DFT results

compound, symmetry, system, functional, remark, result
ZnI2, P42/nmc, "sheet, 2 layers", HSE06@PBE, -, electron affinity χ 3.02 eV
SnGe2Si3N8, "C2, monoclinic", "neutral silicon vacancy (V_Si) (site 2 of 2), 28-atom cell", r²SCAN+D3(BJ), -, total spin magnetic moment of the cell 4 μ_B; maximum site-projected spin moment 0.583 μ_B
Ti-Cu compound TiCu2, "Cmcm, orthorhombic", -, DFT-PBEsol, -, density of electronic states g(E) within roughly 0.2 eV on either side of the Fermi level 0.556 states/eV per atom
GeSn3Si2N8, "Pm, monoclinic", -, DFT-PBEsol, -, calculated energy band gap 1.33 eV
PtPdSe4O10, "P-1, triclinic", -, r²SCAN+rVV10, -, calculated energy band gap 0.88 eV
CoNiSi4 (cobalt nickel silicide), "C2/m, monoclinic", "(100) slab, 12.3 Å film", DFT-PBEsol, -, density of electronic states g(E) within roughly 0.2 eV on either side of the Fermi level 0.258 states/eV per atom
Cs9K3In2As6 (cesium potassium indium arsenide), "Pm, monoclinic", -, DFT-PBE, doubtful, reciprocal of the direction-averaged inverse hole effective mass 1.645 m_0
CsPbBr2Cl, P4/mmm, -, DFT-PBE, -, volume 41.4 Å³ per atom
pyrochlore Zr2Lu2O7, -, -, DFT-PBEsol, -, effective mass of electrons 0.55 m_0
Hf3N2O3, "Cmcm, orthorhombic", "carbon atom occupying a nitrogen lattice site (C_N), 12.5% C", PBE0+D3(BJ), doubtful, total spin magnetic moment of the cell 1 μ_B; maximum site-projected spin moment 0.458 μ_B
Si8Ge7S, "R3m, rhombohedral", far pair, DFT (r2SCAN), doubtful: it includes the strain energy of another functional's geometry, energy change ΔE on forming the pair from isolated defects 0.411 eV
2H-silicon carbide, "P63mc, hexagonal", "(10-10) slab, 10.6 Å film, hydrogen-capped", HSE06@PBE, -, electron affinity χ 1.87 eV
fcc palladium, -, "substitutional platinum dopant (Pt_Pd), 1 in 27", DFT (r2SCAN), doubtful, density of electronic states g(E) within roughly 0.4 eV on either side of the Fermi level 1.573 states/eV per atom
Pt2LaGeSi, "Pmm2, orthorhombic", "(010) slab, 10.8 Å film", DFT (r2SCAN), -, E_vac − E_F 4.05 eV
Ge4NF4Cl, "Cm, monoclinic", -, GLLB-SC, -, calculated energy band gap 4.44 eV
RbLiS (rubidium lithium sulfide), "P4/nmm, tetragonal", "antimony atom occupying a sulfur lattice site (Sb_S), 1 in 8", optB88-vdW, -, energy of substitution 3.99 eV
HfTiN2 (hafnium titanium nitride), "Pmmn, orthorhombic", "neutral hafnium vacancy (V_Hf), 32-atom cell", DFT (LDA), -, density of electronic states g(E) within roughly 0.4 eV on either side of the Fermi level 0.367 states/eV per atom
PbSiO3, Cm, -, HSE03, -, calculated energy band gap 0.21 eV
HfGeO4, Cmmm, "(010) surface, 6.7 Å film", HSE06@PBE, -, calculated smallest direct gap 3.673 eV
CsKSn4Cl10 (cesium potassium tin chloride), "I422, tetragonal", -, DFT-PBE, doubtful: the cell and its end members may not have kept one structure, energy relative to the composition-weighted average of KSn2Cl5 and CsSn2Cl5 in their I4/mcm forms 1.587 meV atom⁻¹
La-Ni-Ga compound LaNiGa2, "Cmmm, orthorhombic", "(100) slab, 10.7 Å film", DFT-PBE, -, surface energy σ 1.16 J/m2
InGa2Al2As5, Imm2, "Sn substituting for Ga (site 2 of 2), 1 in 6", PET-OMat-S (machine-learned potential), -, energy of substitution 0.82 eV
MgZnAl4O8, P1, "Sn substituting for Al (site 4 of 4), 1 in 8", DFT-PBE, -, energy of substitution 4.62 eV
Cd2HgZnS4 (cadmium mercury zinc sulfide), "P3m1, trigonal", -, DFT-PBEsol, -, ΔH_f -0.53 eV per atom
monoclinic GaInO3, "C2/m, monoclinic", "(100) slab, 19.1 Å film", DFT-PBEsol, -, surface energy σ 0.50 J/m2
TaWSe4 (tantalum tungsten selenide), "C2/m, monoclinic", -, PBE+D3(BJ), -, ΔH_f -0.67 eV per atom
CdZn2S3 (cadmium zinc sulfide), "P3m1, trigonal", "neutral sulfur vacancy (V_S) (site 6 of 6), 36-atom cell", DFT-PBE, -, mean radial shift ⟨Δr⟩ of the defect's first neighbours (negative if inward) -0.076 Å; maximum host-atom displacement Δr_max 0.815 Å
niobium phosphide, "P-6m2, hexagonal", "neutral phosphorus vacancy (V_P), 36-atom cell, Nb-rich", MACE-MPA-0 (machine-learned potential), -, E_form 1.37 eV
GeSiN2O, "Cm, monoclinic", "(010) slab, 4.5 Å film", DFT-PBE, -, electron affinity χ 5.61 eV
zirconium disilicide, "C2/c, monoclinic", "hafnium atom occupying a zirconium lattice site (Hf_Zr), 1 in 10", DFT-PBE, -, density of electronic states g(E) within roughly 0.4 eV on either side of the Fermi level 0.254 states/eV per atom
Hf-Ag compound Hf2Ag, "I4/mmm, tetragonal", "scandium atom occupying a hafnium lattice site (Sc_Hf), 5.56% Sc", DFT (r2SCAN), -, density of electronic states g(E) within roughly 0.4 eV on either side of the Fermi level 0.432 states/eV per atom
MgBaNa2PNO8, "P3, trigonal", -, DFT-PBE, -, Hill shear modulus 38.58 GPa; VRH Young's modulus 98.14 GPa; largest normal-mode wavenumber at the simulation cell's Brillouin-zone center 1074 cm⁻¹; energy relative to the composition-weighted average of Na2BaMgP2O8 and Na2BaMgN2O8 in their P-3 forms 3.328 meV atom⁻¹; Hill-averaged Poisson ratio 0.272; polycrystalline P-wave velocity 5.779 km s⁻¹